## GaNbHf2 [P4/mmm], (110) surface, thickness t = 9.7 Å
DFT-PBEsol results
surface energy: 1.98 J/m²

## Hg2U [P6/mmm], (10-10) surface, thickness t = 4.4 Å
DFT (LDA) results
work function: 4.70 eV

## NbCoAl5 [P4/mmm], neutral Nb vacancy, 28-atom cell, from the pure elements
DFT (LDA) results
remark: doubtful: it includes the strain energy of another functional's geometry
defect formation energy: 0.63 eV

## Cu4CsS3 [P4/mmm]
HLE17 results
density of states within about 0.4 eV of the Fermi level: 0.527 states/eV per atom

## bcc vanadium, (10-10) surface, thickness t = 11.1 Å
DFT-HSE06 results
density of states within about 0.2 eV of the Fermi level: 1.129 states/eV per atom

## Nb7Ir6 [R-3m], (10-11) surface, 13.4 Å film
DFT (LDA) results
work function: 4.32 eV

## PtCo2Ni3 [Pm]
DFT-r2SCAN results
volume: 11.6 Å³ per atom

## Ni2YLaO5 [Pm]
DFT-r2SCAN results
elastic Debye temperature: 449.8 K

## Sc3SiSe2 [C2/c], (010) surface, thickness t = 5.7 Å
DFT-PBEsol results
work function: 3.94 eV

## In2Mn2NbTa3 [I4/mmm]
DFT-r2SCAN results
density of states within about 0.4 eV of the Fermi level: 0.637 states/eV per atom
energy of mixing from Nb2MnIn and Ta2MnIn in the P4/mmm structure: -0.697 meV/atom

## NiCoZr2 [P2_1/m]
DFT (LDA) results
remark: doubtful: it includes the strain energy of another functional's geometry
energy of formation: -0.40 eV per atom

## Ru2Al3 [I4/mmm], Ta substituting for Ru, 1 in 10
DFT-PBEsol results
density of states within about 0.4 eV of the Fermi level: 0.296 states/eV per atom

## ZnSn2O3 [Pmn2_1], 2D form, 2L
HLE16 results
hole mass (harmonic mean over directions): 1.980 m_e

## In5Ni2Zr [I4/mmm], (100) surface, thickness t = 6.5 Å
DFT-r2SCAN results
surface energy: 1.08 J/m²

## Sn5NiY3 [P31m]
r²SCAN+rVV10 results
density of states within about 0.4 eV of the Fermi level: 0.562 states/eV per atom

## Ba4PtO6 [R-3c]
DD-r²SCANH results
calculated widest gap near the Fermi level: 4.120 eV
calculated gap between filled and empty levels: 4.120 eV